Computed values

amorphous oxide of In and Ga in the atomic ratio 1:1, In atom (bonded to 5 O and 1 H; to 5 O without the defect; 1.91 Å from the defect) at interstitial H (charge -1; as H on metal; nearest metals Ga at 1.7 Å, In at 1.9 Å, Ga at 2.9 Å, Ga at 3.0 Å and In at 3.5 Å)
functional: LAK on r2SCAN geometries
remark: such values missed their lab check, which had only other elements; a learned potential made the glass; usually not the lowest form at this charge
¹¹⁵In NMR quadrupolar coupling parameter C_Q: -63 MHz

hexagonal Zr$_{4}$Al$_{3}$ (P6/mmm), $\mathrm{O_{i}}$–$\mathrm{Vac_{Zr}}$ center, V_Zr on the 2e site
functional: PBEsol
remark: not checked against measurements; a lower pair with a displaced host atom isn't counted
ΔE$_{f}$ relative to the most stable O site (Zr-rich limit set by E$_{f}$ = 0 for a native defect): 2.37 eV
ΔE$_{f}$ relative to the most stable O site (Al-rich limit set by E$_{f}$ = 0 for a native defect): 1.18 eV
relative formation energy of O (most stable site = 0) at chemical potentials midway between the two limits: 1.78 eV

(010) surface of brookite (Pbca) TiO2, long lattice axis a, μ$_{H2O}$ of -1.0 eV relative to the gas-phase molecule's energy at 0 K, lowest termination found
functional: r2SCAN+rVV10
remark: not checked against measurements
areal density of H2O: 4.3 H2O per nm²

orthorhombic Hf$_{0.5}$Zr$_{0.5}$O$_{2}$ slab between the (111) surfaces of two TiN electrodes, with a further 5.6 O atoms per square nanometre, added N atom (bonded to 3 Ti at 2.00 to 2.29 Å and 2 Zr at 2.16 to 2.39 Å; 1.4 Å outside the electrode's outer plane that the polarization points away from) at interstitial N (1.4 Å outside the electrode's outer plane that the polarization points away from) in a stack
functional: r2SCAN
remark: one small model of the interface; the oxide has a head-to-head domain wall; includes a wider rearrangement of the stack; atoms move off their sites
N Bader charge (ground state): -1.74 e

Mo at the coherent twin boundary of a Σ3 (111)[1$\bar{1}$0] symmetric tilt bicrystal of fcc Ir, taking the place of iridium atoms, 1.3 solute atoms per square nanometre
functional: LAK + Landauer transport
remark: the same calculation in r2SCAN missed its lab check on pure metals' clean boundaries; may not be converged
Δγ$_{GB}$ (specific resistance change from the clean GB): 0.0699 fΩ m²
areal resistance: 0.170 fΩ m²
average probability of electron reflection: 24.0 %
specific Landauer conductance (per unit area): 1.415 ×10¹⁵ S/m²

(OH + H)/Ge(100)-(2×1) (one pair per dimer, all OH on one side of the row), C atom (in C8H25HfN4; bonded to 3 H and N; C-N 1.48 Å; one of 4 alike) of reacted Hf(NMe2)4 (turned into C8H26HfN4O (with H2O from the slab, on Ge and O)), adsorbed at a surface density of 0.78 × 10¹⁴ per cm²
functional: HSE06 ΔSCF on r2SCAN+rVV10 geometries
remark: not checked against measurements; other products may be lower
C 1s binding-energy shift relative to gas-phase Hf(NMe2)4 (C bonded to 3 H and N), averaged over 8 atoms of this kind: -1.00 eV

cation–anion codoped Pca2₁ Hf$_{0.5}$Zr$_{0.5}$O$_{2}$ (Y on 6.25% of cation sites, H on 3.12% of anion sites), no applied stress, random alloy modelled by one Hf$_{15}$Zr$_{15}$Y$_{2}$O$_{62}$H$_{2}$ SQS, single-domain, axis convention: 1 the longest axis, 3 parallel to P on the fluorite-referenced branch
functional: r2SCAN
remark: not checked against measurements
piezoelectric tensor component e$_{33}$: -1.28 C/m²
piezoelectric tensor component e$_{31}$: -1.64 C/m²
piezoelectric tensor component e$_{32}$: -1.57 C/m²
piezoelectric tensor component e$_{15}$: -0.24 C/m²
piezoelectric tensor component e$_{24}$: 0.63 C/m²

bare Cu2O(111), surface O atom (bonded to Cu, and to C of the adsorbate; 1.3 Å above the adsorbate-free surface's top heavy atom) beside reacted 1,3-dimethylimidazol-2-ylidene (turned into C5H8N2O (with O from the slab, with no bond to the surface)), coverage 0.81 per nm²
functional: r2SCAN+rVV10
remark: another termination may be more stable; the surface is metastable, as it has a lower form; includes a rearrangement of the slab; other products may be lower
O–Cu bond length: 1.87 angstrom
surface–adsorbate O–C bond length: 1.26 angstrom

amorphous oxide of Ga and Zn in the atomic ratio 1:5, O atom (bonded to 4 Zn at 1.94 to 2.12 Å), quenched structure 6, no defects
functional: HSE06 on r2SCAN geometries
remark: such values missed their lab check; a learned potential made the glass; the sign means little, as η is near 1
nuclear quadrupole coupling constant C_Q of ¹⁷O: 1.52 MHz

clean Si-Co-Si trilayer-terminated CoSi$_{2}$(111), Cl atom (bonded to P; one of 3 alike) of intact adsorbed PCl3, adsorbed at a surface density of 0.91 × 10¹⁴ per cm²
functional: r2SCAN+rVV10
remark: at best metastable, as a reacted form is lower
Cl–P bond length: 2.06 angstrom
z coordinate relative to the highest non-hydrogen atom of the slab without adsorbate: 2.9 angstrom

amorphous oxide of In and Ga in the atomic ratio 1:2, O atom (bonded to 1 In and 2 Ga at 1.83 to 2.12 Å), quenched structure 5, no defects
functional: r2SCAN
remark: such values missed their lab check; a learned potential made the glass
nuclear quadrupole coupling constant C_Q of ¹⁷O: 4.33 MHz
asymmetry parameter η of the electric field gradient tensor: 0.44

Cl loss from Si$_{2}$Cl$_{6}$* to give SiCl$_{2}$SiCl$_{3}$* and Cl* on the Si-terminated (10$\bar{1}$2) facet of TaSi$_{2}$ already carrying 15.7 F adatoms per nm², slab cell with a surface area of 1.53 nm²
functional: harmonic transition-state theory on RPBE//rev-vdW-DF2
remark: the surface itself rearranges; the layer rearranges into a lower form than its reference; the layer has a lower arrangement that the search missed; the barrier may be far too high, as the path may not begin at the reactant's lowest pose; counts from the reactant's rearranged layer; the top may be too high, as its layer is in a higher form than the reactant's; the search may have missed a lower arrangement of the layer; may include a further rebuilding of the surface; no saddle was found on the path; may be too fast, as any rise to the separated fragments isn't counted; the reactant is unbound in this method, so this means little
base-10 logarithm of the forward reaction rate constant in s⁻¹ at 200 °C: -15.0
base-10 logarithm of the forward reaction rate constant in s⁻¹ at 300 °C: -9.9
base-10 logarithm of the forward reaction rate constant in s⁻¹ at 400 °C: -6.4

gas-phase proton-transfer reaction MoOCl$_{3}$F + HF → MoOCl$_{2}$F$_{2}$ + HCl
functional: CCSD(T)//ωB97X-D3(BJ)
remark: the same calculation in ωB97M-V missed its lab check on transition metals' reaction enthalpies
Δ$_{r}$H(298 K): -10.6 kJ mol⁻¹

a free-standing (101) film of 6 cation layers cut from tetragonal (P42/nmc) Hf0.5Zr0.5O2, indexed on a 3.6 × 3.6 × 5.2 Å cell, Hf and Zr in alternate planes, bare, doped with 1 Be for Hf and 1 O vacancy per 45 Å² cell, dopants in the outermost cation layer
functional: PBEsol on r2SCAN+rVV10 geometries
remark: not checked against measurements; the doped film is only metastable
ΔE$_{sol}$ per Be, B4 BeO → m-HfO$_{2}$: 0.939 eV per Be
ΔE$_{vac}$(doped) − ΔE$_{vac}$(undoped) with ΔE$_{vac}$ taken as dopant-side face minus far face: -0.09 eV

bare GaAs(110) surface, reaction AlMe3 → AlMe2* + Me* (dissociative adsorption), in-plane supercell area 1.35 nm²
functional: r2SCAN+rVV10
remark: not checked against measurements
E$_{ads}$ before reaction (negative = bound): -1.24 eV
product energy referenced to the separated reactants: -1.32 eV
energy of the product at the best site found, relative to the separated reactants: -1.42 eV

4H-SiC(0001) with 1 ML of H atop the surface Si atoms, band of the rock of CH3 bonded to Si (the 3rd highest in wavenumber of 3 such; one mode per cell) at the reacting site after the step Si-H* + SiMe3(NMe2) → Si-SiMe3* + HNMe2, 1.0 nm² per periodic cell
functional: rev-vdW-DF2
remark: not checked against measurements; the product may have lower forms
surface-normal component of the infrared intensity per cell: 0.0 km/mol